Simulation summary

According to PBEsol, Pt4CoAl5 (space group P4/mmm) has a bulk modulus B of 197 GPa.
At the PET-OMat-S (machine-learned potential) level, In3S4 (space group C2/m, #12) shows a bulk modulus B of 42 GPa.